{"compound": "SiO2/Si(110) stack", "system": "Si dangling bond (backed by two O and one Si) (charge 0; spin moment 1 μB; 1.4 Å into the amorphous SiO2 from the interface; nearest its centre are Si at 0.0 Å, O at 1.6 Å and O at 1.6 Å) in a stack", "method": "PBEsol on HSE06 geometries", "remark": "atoms' shifts narrowly missed their lab check; one small model of the interface", "change in initial-state Si 2p binding energy caused by the defect at one atom 0.0 Å from its centre [eV]": 0.25, "initial-state contribution to the defect-induced O 1s binding-energy shift ΔE_B, averaged over 2 atoms at a distance of 1.6 Å from the defect center [eV]": 0.17, "change in initial-state Si 2p binding energy caused by the defect at one atom 2.3 Å from its centre [eV]": 0.12, "initial-state contribution to the defect-induced Si 2p binding-energy shift ΔE_B, averaged over 2 atoms at a distance of 3.1 Å from the defect center [eV]": 0.06, "initial-state contribution to the defect-induced O 1s binding-energy shift ΔE_B, averaged over 3 atoms at a distance of 3.6 Å from the defect center [eV]": 0.03, "initial-state contribution to the defect-induced Si 2p binding-energy shift ΔE_B, averaged over 2 atoms at a distance of 3.6 Å from the defect center [eV]": 0.01}